DFT results

compound & space group & case & method & computed band gap [eV] & measured \\
\hline
CdZn5Te6 & P-4m2 & - & revTPSS & 1.28 & - \\
CO$_2$ & R-3m & pressurized to 1.5 GPa & PBEsol+D3(BJ) & 6.66 & - \\
In$_4$Cu$_2$Ni & R-3m & - & DFT-r2SCAN & 0.00 & - \\
PtRhV$_2$ & P4/mmm & - & DFT-PBEsol & 0.00 & - \\
Al$_2$PAs & P-4m2 & pressurized to 1 GPa & DFT-HSE06 & 1.91 & - \\
Sr2PtPd3 & R-3m & +1.6% biaxial strain in the (10-10) plane, other dimensions held & DFT-HSE06 & 0.00 & - \\
Sn$_2$Al$_4$TeS & I-4 & - & DFT-HSE06 & 1.39 & - \\
K2SeSO8 & P1, #1 & - & DFT-r2SCAN & 4.37 & - \\
SrCaO2 & R-3m & -4.5% biaxial strain in the (11-20) plane & r2SCANh & 4.49 & - \\
GeS$_2$ & I-42d & (110) plane strained biaxially by +1.2% & DFT-PBEsol & 2.39 & unstrained GeS2 (amorphous): optical gap 3.2 eV (298 K, approximate) \\
Ge$_3$C & P-4m2 & - & LDA+SOC & 0.00 & - \\
In$_2$SbBi & P-4m2 & - & EV93 & 0.00 & - \\
YLaSe$_3$ & Pnma & - & DD-RSH-CAM & 2.98 & - \\
TlO & I4/mmm & using the InO cell parameters & DFT-HSE06 & 0.21 & - \\
Zn$_4$MgS$_3$Se$_2$ & R3m & uniaxial strain ε = +1.2% along [1-100] & DFT-r2SCAN & 2.07 & - \\
Cr$_7$V & I4/mmm & - & HSE03 & 0.00 & - \\